Computed values

Task: estimate the GGA-PBE result for PrCo4B [P6/mmm, hexagonal] (remark: 4f moments left out).
Answer: net magnetic moment μ 0.59 μB per atom
As measured, PrCo4B (P6/mmm) has a saturation moment per atom of 0.85 μB (CeCo4B type, 4.2 K).

Q: What does r²SCAN give for CsGaTeS [Immm, orthorhombic]?
A: The ΔHf is -1.05 eV atom⁻¹.

Task: estimate the isotropic Eliashberg theory in PBEsol result for PrMg2PdSn [I4/mmm, tetragonal].
Answer: superconducting Tc within the isotropic approximation to Eliashberg theory 0.0 K

Q: What does r²SCAN give for Hf2FeSi2 [Immm]?
A: The mean atomic volume is 15.7 Å3/atom.